Computed values

[r²SCAN] Ru at the Σ9 (111)/(-1-15)[1-10] asymmetric tilt grain boundary in fcc Cu, substituting for Cu 1.2 Å from the boundary plane, one solute atom per 1.00 nm² (remark: this method missed its lab check): segregation energy from substitutional solution in bulk copper (negative when the solute is bound) = -0.08 eV